Calculated properties

Sr$_{23}$Hf$_4$RuO$_{32}$ in Cmmm
functional: DFT (r2SCAN)
mass per unit volume: 5.43 g/cm3
formation energy with respect to competing phases: 76 meV/atom
cohesive energy: 5.80 eV per atom

(100) ZnInAlTe$_4$ surface in I$\bar{4}$
functional: r2SCAN+rVV10
ionization potential (IP): 5.5 eV

pyrite-type CdSe$_2$ in Pa$\bar{3}$
functional: hybrid DFT (HSE06)
calculated direct gap E$_g$^dir: 1.72 eV
bandgap calculated with spin–orbit coupling (SOC): 1.47 eV

Li$_3$UO$_4$ in I4/mmm
functional: r2SCAN+U
energy required to liberate one O$_2$ molecule: 9.17 eV per molecule
relative mass loss Δm/m$_0$ for the first O$_2$ release step: 2.0 %

(130) SrMg$_5$Ge$_2$ surface in Immm
functional: DFT (LDA)
electron work function: 3.7 eV

Ga$_8$GeO$_{14}$ in Pmc2$_1$
functional: hybrid DFT (HSE06)
calculated VBM–CBM gap: 3.4 eV

In$_3$AsP$_2$ in Cc
functional: the study of doping limits (r2SCAN, against HSE06's band edges)
n-type doping limit below the CBM: -1.03 eV
p-type doping limit relative to the valence band maximum: -0.48 eV

Sr$_2$ZnN$_2$ in I4/mmm
functional: hybrid DFT (HSE06)
calculated direct gap E$_g$^dir: 1.68 eV
bandgap calculated with spin–orbit coupling (SOC): 1.65 eV